Simulation summary

Mg₄Zn₃O₇(0 0 1) (C2/m, no. 12), 13.4 Å thick layer
functional: r2SCAN+D3(BJ)-ATM
electron affinity: 3.25 eV

GeSSe (P3m1), sheet, 1 layer
functional: SCAN
remark: doubtful
electron affinity: 5.56 eV

zirconia(0 1 0) (Pnma, no. 62), 3.4 Å thick layer
functional: AM05
electron affinity: 2.74 eV
observed: ZrO2 (phase not stated): electron affinity = 2.5 eV

wurtzite AlAs (P63mc), (11-20) surface, 6.0 Å film
functional: RPBE
electron affinity: 4.22 eV
observed: AlAs (F-43m): electron affinity = 3.5 eV (300 K)

tungsten ditelluride, 2D form
functional: GGA-PBEsol
electron affinity: 3.54 eV

zinc oxide, (101̄0)-oriented film, thickness ≈ 11 Å, Ni substituted for the outermost Zn
functional: GGA-PBE
electron affinity: 5.37 eV

CsCl-type thallium iodide(1 1 0), 5.9 Å thick layer
functional: HSE06@PBE
electron affinity: 3.38 eV
observed: TlI (Cmcm): electron affinity = 3 eV

LiF (Fm-3m), (110) surface, 4.3 Å film
functional: r²SCAN
electron affinity: 0.71 eV
observed: LiF (Fm-3m): electron affinity = 1 eV (nanostructure, 15 nm nanocrystalline film on Si(001), not epitaxial, (e)

Pb7S6Se (C2/m), (110) surface, 8.3 Å film
functional: GGA-PBE
electron affinity: 3.52 eV

Zn₂SO(0 1 0) (Cm, no. 8), 5.2 Å thick layer
functional: GGA-PBE
electron affinity: 3.94 eV

Mo₂Se₃Te, 2D form
functional: GGA-PBEsol
remark: doubtful
electron affinity: 3.60 eV

W₃S₅Te (Cm, no. 8), 2D form, 1-layer-thick film
functional: revPBE
remark: doubtful
electron affinity: 3.12 eV